Simulation summary

Calculations on Sc9ZrAl2 (space group P4/mmm) with DFT-LDA yield a DOS near EF (about ±0.4 eV) of 1.339 states/eV per atom.
With r2SCAN+D3(BJ), we obtain for Lu substituting for Ta (14-fold site) in Ta2Se (space group P4/nmm) (1 in 16) a DOS near EF (about ±0.4 eV) of 0.492 states/eV per atom.